DFT results

With HSEsol, we obtain for the (110) facet of Ti4CN3 in P2/c, #13 (7.6 Å film) a calculated E_g of 0.00 eV.
With HSE06, we obtain for the neutral platinum vacancy (4-fold site) in Ca2Pt3CuAl4 in P-4m2, #115 (30-atom cell) a density of states within about 0.4 eV of the Fermi energy of 0.379 states/eV per atom.